Calculated properties

pristine (-111) facet of m-ZrO2, Xe atom (bonded to Zr of the surface) of reacted XeF2 (split into Xe (on Zr) and 2 × F (on Zr)), areal coverage of 0.75 per square nanometer
functional: r2SCAN on r2SCAN+rVV10 geometries
remark: other products may be lower
Bader charge of Xe (ground state): 0.05 e
Bader charge of Xe (with the core hole, counting its charge): 0.95 e
adsorbate's gain of Bader electrons with the core hole (which overstates the charge transfer): 0.12

porous low-k organosilicate glass (SiCOH) with two methyl groups per three Si atoms (simulated as Si27C18O45H54), one Xe atom, at the TS, bottleneck of one cell, d(center–nearest atom) = 2.98 Å in the unperturbed host, guest–host d_min = 3.35 Å for Xe···H
functional: r2SCAN+rVV10
remark: the glass is a bond-switching model
Bader charge of Xe: 0.01 e
largest displacement of an atom of the glass: 0.52 Å
strain energy of the glass: 0.02 eV

gaseous xenon difluoride (XeF2), Xe atom (bonded to 2 F), isolated-molecule calculation
functional: r2SCAN on r2SCAN+rVV10 geometries
Bader charge of Xe (ground state): 1.20 e
Bader charge of Xe (with the core hole, counting its charge): 1.70 e